When Pb_Al (site 3 of 4) in kyanite (Al2SiO5) (space group P-1) (1-in-8 replacement) is calculated with DFT (PBEsol), the substitution energy is 8.0 eV.
When Zn_Al in monoclinic Ga4Al2P5N (space group C2) (1-in-6 replacement) is calculated with DFT (PBEsol), the substitution energy is 1.6 eV.